Calculated properties

Task: estimate the HSE06 hybrid DFT result for PdWP2(10-10) surface (P63/mmc) (11.8 Å thick film) (remark: doubtful: it includes the strain energy of another functional's geometry).
Answer: specific surface energy 1.54 J/m2